gaseous IrOBr2, name: dibromooxoiridium
functional: binary-encounter-Bethe (BEB) theory on G0W0 levels//ωB97X-D3(BJ)
remark: not checked against measurements
Maxwell-averaged electron ionisation rate coefficient ⟨σv⟩ at Te = 2 eV: 4.5e-16 m³/s
Maxwell-averaged electron ionisation rate coefficient ⟨σv⟩ at Te = 3 eV: 3.7e-15 m³/s
Maxwell-averaged electron ionisation rate coefficient ⟨σv⟩ at Te = 5 eV: 2.3e-14 m³/s
Maxwell-averaged electron ionisation rate coefficient ⟨σv⟩ at Te = 10 eV: 1.2e-13 m³/s

gaseous Y(OMe)3, name: trimethoxoyttrium
functional: binary-encounter-Bethe (BEB) theory on G0W0 levels//ωB97X-D3(BJ)
remark: not checked against measurements
Maxwell-averaged electron ionisation rate coefficient ⟨σv⟩ at Te = 2 eV: 5.7e-16 m³/s
Maxwell-averaged electron ionisation rate coefficient ⟨σv⟩ at Te = 3 eV: 4.4e-15 m³/s
Maxwell-averaged electron ionisation rate coefficient ⟨σv⟩ at Te = 5 eV: 2.7e-14 m³/s
Maxwell-averaged electron ionisation rate coefficient ⟨σv⟩ at Te = 10 eV: 1.4e-13 m³/s

gaseous ReI4, name: rhenium tetraiodide
functional: binary-encounter-Bethe (BEB) theory on G0W0 levels//ωB97X-D3(BJ)
remark: not checked against measurements
Maxwell-averaged electron ionisation rate coefficient ⟨σv⟩ at Te = 2 eV: 1.9e-15 m³/s
Maxwell-averaged electron ionisation rate coefficient ⟨σv⟩ at Te = 3 eV: 1.2e-14 m³/s
Maxwell-averaged electron ionisation rate coefficient ⟨σv⟩ at Te = 5 eV: 6.4e-14 m³/s
Maxwell-averaged electron ionisation rate coefficient ⟨σv⟩ at Te = 10 eV: 2.7e-13 m³/s

gaseous TaClBr2, name: dibromochlorotantalum
functional: binary-encounter-Bethe (BEB) theory on G0W0 levels//ωB97X-D3(BJ)
remark: not checked against measurements; a ground state's spin is unsure
Maxwell-averaged electron ionisation rate coefficient ⟨σv⟩ at Te = 2 eV: 7.8e-16 m³/s
Maxwell-averaged electron ionisation rate coefficient ⟨σv⟩ at Te = 3 eV: 5.4e-15 m³/s
Maxwell-averaged electron ionisation rate coefficient ⟨σv⟩ at Te = 5 eV: 3.1e-14 m³/s
Maxwell-averaged electron ionisation rate coefficient ⟨σv⟩ at Te = 10 eV: 1.4e-13 m³/s

gaseous InMe(OtBu), name: (tert-butoxo)(methyl)indium
functional: binary-encounter-Bethe (BEB) theory on G0W0 levels//ωB97X-D3(BJ)
remark: not checked against measurements
Maxwell-averaged electron ionisation rate coefficient ⟨σv⟩ at Te = 2 eV: 7.7e-16 m³/s
Maxwell-averaged electron ionisation rate coefficient ⟨σv⟩ at Te = 3 eV: 5.2e-15 m³/s
Maxwell-averaged electron ionisation rate coefficient ⟨σv⟩ at Te = 5 eV: 3.1e-14 m³/s
Maxwell-averaged electron ionisation rate coefficient ⟨σv⟩ at Te = 10 eV: 1.5e-13 m³/s

gaseous CoF2Cl, name: chlorodifluorocobalt
functional: binary-encounter-Bethe (BEB) theory on Hartree-Fock orbitals with an ωB97M-V threshold
remark: not checked against measurements
Maxwell-averaged electron ionisation rate coefficient ⟨σv⟩ at Te = 2 eV: 3.8e-17 m³/s

gaseous Ni(NMe2), name: (dimethylamido)nickel
functional: binary-encounter-Bethe (BEB) theory on G0W0 levels//ωB97X-D3(BJ)
remark: not checked against measurements
Maxwell-averaged electron ionisation rate coefficient ⟨σv⟩ at Te = 2 eV: 8.7e-16 m³/s
Maxwell-averaged electron ionisation rate coefficient ⟨σv⟩ at Te = 3 eV: 4.8e-15 m³/s
Maxwell-averaged electron ionisation rate coefficient ⟨σv⟩ at Te = 5 eV: 2.4e-14 m³/s
Maxwell-averaged electron ionisation rate coefficient ⟨σv⟩ at Te = 10 eV: 1e-13 m³/s

gaseous Ge(NMe2)2, name: bis(dimethylamido)germanium
functional: binary-encounter-Bethe (BEB) theory on G0W0 levels//ωB97X-D3(BJ)
remark: not checked against measurements
Maxwell-averaged electron ionisation rate coefficient ⟨σv⟩ at Te = 2 eV: 9.7e-16 m³/s
Maxwell-averaged electron ionisation rate coefficient ⟨σv⟩ at Te = 3 eV: 6.1e-15 m³/s
Maxwell-averaged electron ionisation rate coefficient ⟨σv⟩ at Te = 5 eV: 3.4e-14 m³/s
Maxwell-averaged electron ionisation rate coefficient ⟨σv⟩ at Te = 10 eV: 1.6e-13 m³/s

gaseous Ta(OEt)4, name: tetraethoxotantalum
functional: binary-encounter-Bethe (BEB) theory on G0W0 levels//ωB97X-D3(BJ)
remark: not checked against measurements
Maxwell-averaged electron ionisation rate coefficient ⟨σv⟩ at Te = 2 eV: 1.3e-15 m³/s
Maxwell-averaged electron ionisation rate coefficient ⟨σv⟩ at Te = 3 eV: 8.4e-15 m³/s
Maxwell-averaged electron ionisation rate coefficient ⟨σv⟩ at Te = 5 eV: 4.9e-14 m³/s
Maxwell-averaged electron ionisation rate coefficient ⟨σv⟩ at Te = 10 eV: 2.5e-13 m³/s

gaseous Ir(iPr-amd)(CO)2, name: dicarbonyl(N,N'-diisopropylacetamidinato)iridium
functional: binary-encounter-Bethe (BEB) theory on G0W0 levels//ωB97X-D3(BJ)
remark: not checked against measurements
Maxwell-averaged electron ionisation rate coefficient ⟨σv⟩ at Te = 2 eV: 1.6e-15 m³/s
Maxwell-averaged electron ionisation rate coefficient ⟨σv⟩ at Te = 3 eV: 1e-14 m³/s
Maxwell-averaged electron ionisation rate coefficient ⟨σv⟩ at Te = 5 eV: 5.8e-14 m³/s
Maxwell-averaged electron ionisation rate coefficient ⟨σv⟩ at Te = 10 eV: 2.8e-13 m³/s

gaseous VO, name: vanadium monoxide
functional: binary-encounter-Bethe (BEB) theory on G0W0 levels//ωB97X-D3(BJ)
remark: not checked against measurements
Maxwell-averaged electron ionisation rate coefficient ⟨σv⟩ at Te = 2 eV: 5.8e-16 m³/s
Maxwell-averaged electron ionisation rate coefficient ⟨σv⟩ at Te = 3 eV: 3.1e-15 m³/s
Maxwell-averaged electron ionisation rate coefficient ⟨σv⟩ at Te = 5 eV: 1.4e-14 m³/s
Maxwell-averaged electron ionisation rate coefficient ⟨σv⟩ at Te = 10 eV: 5.4e-14 m³/s

gaseous ScH(NMe2)2, name: bis(dimethylamido)hydridoscandium
functional: binary-encounter-Bethe (BEB) theory on Hartree-Fock orbitals with an ωB97M-V threshold
remark: not checked against measurements
Maxwell-averaged electron ionisation rate coefficient ⟨σv⟩ at Te = 2 eV: 8e-16 m³/s
Maxwell-averaged electron ionisation rate coefficient ⟨σv⟩ at Te = 3 eV: 5.2e-15 m³/s
Maxwell-averaged electron ionisation rate coefficient ⟨σv⟩ at Te = 5 eV: 3e-14 m³/s
Maxwell-averaged electron ionisation rate coefficient ⟨σv⟩ at Te = 10 eV: 1.4e-13 m³/s

gaseous SF3Cl, name: chlorotrifluorosulfur
functional: binary-encounter-Bethe (BEB) theory on G0W0 levels//ωB97X-D3(BJ)
remark: not checked against measurements
Maxwell-averaged electron ionisation rate coefficient ⟨σv⟩ at Te = 2 eV: 5.6e-17 m³/s
Maxwell-averaged electron ionisation rate coefficient ⟨σv⟩ at Te = 3 eV: 7.1e-16 m³/s
Maxwell-averaged electron ionisation rate coefficient ⟨σv⟩ at Te = 5 eV: 6.7e-15 m³/s
Maxwell-averaged electron ionisation rate coefficient ⟨σv⟩ at Te = 10 eV: 4.6e-14 m³/s

gaseous FeCpH(CO)2, name: dicarbonyl(cyclopentadienyl)hydridoiron
functional: binary-encounter-Bethe (BEB) theory on Hartree-Fock orbitals with an ωB97M-V threshold
remark: not checked against measurements
Maxwell-averaged electron ionisation rate coefficient ⟨σv⟩ at Te = 2 eV: 5.2e-16 m³/s
Maxwell-averaged electron ionisation rate coefficient ⟨σv⟩ at Te = 3 eV: 3.6e-15 m³/s
Maxwell-averaged electron ionisation rate coefficient ⟨σv⟩ at Te = 5 eV: 2.2e-14 m³/s
Maxwell-averaged electron ionisation rate coefficient ⟨σv⟩ at Te = 10 eV: 1.1e-13 m³/s

gaseous Mn(MeCp)(CO)2, name: dicarbonyl(methylcyclopentadienyl)manganese
functional: binary-encounter-Bethe (BEB) theory on Hartree-Fock orbitals with an ωB97M-V threshold
remark: not checked against measurements; a ground state's spin is unsure
Maxwell-averaged electron ionisation rate coefficient ⟨σv⟩ at Te = 2 eV: 9.9e-16 m³/s
Maxwell-averaged electron ionisation rate coefficient ⟨σv⟩ at Te = 3 eV: 5.4e-15 m³/s

gaseous GeI2, name: diiodogermylene
functional: binary-encounter-Bethe (BEB) theory on G0W0 levels//ωB97X-D3(BJ)
remark: not checked against measurements
Maxwell-averaged electron ionisation rate coefficient ⟨σv⟩ at Te = 2 eV: 1e-15 m³/s
Maxwell-averaged electron ionisation rate coefficient ⟨σv⟩ at Te = 3 eV: 6.9e-15 m³/s
Maxwell-averaged electron ionisation rate coefficient ⟨σv⟩ at Te = 5 eV: 3.6e-14 m³/s
Maxwell-averaged electron ionisation rate coefficient ⟨σv⟩ at Te = 10 eV: 1.5e-13 m³/s

gaseous Ge(dmamp)2, name: bis(1-dimethylamino-2-methyl-2-propoxo)germanium
functional: binary-encounter-Bethe (BEB) theory on G0W0 levels//ωB97X-D3(BJ)
remark: not checked against measurements
Maxwell-averaged electron ionisation rate coefficient ⟨σv⟩ at Te = 2 eV: 1.7e-15 m³/s
Maxwell-averaged electron ionisation rate coefficient ⟨σv⟩ at Te = 3 eV: 1.1e-14 m³/s
Maxwell-averaged electron ionisation rate coefficient ⟨σv⟩ at Te = 5 eV: 6.8e-14 m³/s
Maxwell-averaged electron ionisation rate coefficient ⟨σv⟩ at Te = 10 eV: 3.4e-13 m³/s

gaseous In(O)Me, name: methyloxoindium
functional: binary-encounter-Bethe (BEB) theory on G0W0 levels//ωB97X-D3(BJ)
remark: not checked against measurements
Maxwell-averaged electron ionisation rate coefficient ⟨σv⟩ at Te = 2 eV: 4.2e-16 m³/s
Maxwell-averaged electron ionisation rate coefficient ⟨σv⟩ at Te = 3 eV: 2.8e-15 m³/s
Maxwell-averaged electron ionisation rate coefficient ⟨σv⟩ at Te = 5 eV: 1.5e-14 m³/s
Maxwell-averaged electron ionisation rate coefficient ⟨σv⟩ at Te = 10 eV: 7e-14 m³/s

gaseous SnMe3(tBu), name: (tert-butyl)trimethyltin
functional: binary-encounter-Bethe (BEB) theory on G0W0 levels//ωB97X-D3(BJ)
remark: not checked against measurements
Maxwell-averaged electron ionisation rate coefficient ⟨σv⟩ at Te = 2 eV: 7.1e-16 m³/s
Maxwell-averaged electron ionisation rate coefficient ⟨σv⟩ at Te = 3 eV: 5.7e-15 m³/s
Maxwell-averaged electron ionisation rate coefficient ⟨σv⟩ at Te = 5 eV: 3.7e-14 m³/s
Maxwell-averaged electron ionisation rate coefficient ⟨σv⟩ at Te = 10 eV: 1.9e-13 m³/s

gaseous MoBr2(CO)4, name: dibromotetracarbonylmolybdenum
functional: binary-encounter-Bethe (BEB) theory on Hartree-Fock orbitals with an ωB97M-V threshold
remark: not checked against measurements
Maxwell-averaged electron ionisation rate coefficient ⟨σv⟩ at Te = 2 eV: 7.8e-16 m³/s
Maxwell-averaged electron ionisation rate coefficient ⟨σv⟩ at Te = 3 eV: 5.4e-15 m³/s

gaseous TiF2(NMe2), name: (dimethylamido)difluorotitanium
functional: binary-encounter-Bethe (BEB) theory on G0W0 levels//ωB97X-D3(BJ)
remark: not checked against measurements
Maxwell-averaged electron ionisation rate coefficient ⟨σv⟩ at Te = 2 eV: 3.3e-16 m³/s
Maxwell-averaged electron ionisation rate coefficient ⟨σv⟩ at Te = 3 eV: 2.4e-15 m³/s
Maxwell-averaged electron ionisation rate coefficient ⟨σv⟩ at Te = 5 eV: 1.6e-14 m³/s
Maxwell-averaged electron ionisation rate coefficient ⟨σv⟩ at Te = 10 eV: 8.6e-14 m³/s

gaseous Sb(SiMe3)Cl2, name: dichloro(trimethylsilyl)antimony
functional: binary-encounter-Bethe (BEB) theory on G0W0 levels//ωB97X-D3(BJ)
remark: not checked against measurements
Maxwell-averaged electron ionisation rate coefficient ⟨σv⟩ at Te = 2 eV: 7.8e-16 m³/s
Maxwell-averaged electron ionisation rate coefficient ⟨σv⟩ at Te = 3 eV: 6.1e-15 m³/s
Maxwell-averaged electron ionisation rate coefficient ⟨σv⟩ at Te = 5 eV: 3.8e-14 m³/s
Maxwell-averaged electron ionisation rate coefficient ⟨σv⟩ at Te = 10 eV: 1.9e-13 m³/s

gaseous Si(NH2)(OMe), name: amido(methoxo)silicon
functional: binary-encounter-Bethe (BEB) theory on G0W0 levels//ωB97X-D3(BJ)
remark: not checked against measurements
Maxwell-averaged electron ionisation rate coefficient ⟨σv⟩ at Te = 2 eV: 3.9e-16 m³/s
Maxwell-averaged electron ionisation rate coefficient ⟨σv⟩ at Te = 3 eV: 2.8e-15 m³/s
Maxwell-averaged electron ionisation rate coefficient ⟨σv⟩ at Te = 5 eV: 1.6e-14 m³/s
Maxwell-averaged electron ionisation rate coefficient ⟨σv⟩ at Te = 10 eV: 7.9e-14 m³/s

gaseous TiCl3(O2CH), name: trichloro(formato)titanium
functional: binary-encounter-Bethe (BEB) theory on G0W0 levels//ωB97X-D3(BJ)
remark: not checked against measurements
Maxwell-averaged electron ionisation rate coefficient ⟨σv⟩ at Te = 2 eV: 2.5e-16 m³/s
Maxwell-averaged electron ionisation rate coefficient ⟨σv⟩ at Te = 3 eV: 2.7e-15 m³/s
Maxwell-averaged electron ionisation rate coefficient ⟨σv⟩ at Te = 5 eV: 2e-14 m³/s
Maxwell-averaged electron ionisation rate coefficient ⟨σv⟩ at Te = 10 eV: 1.2e-13 m³/s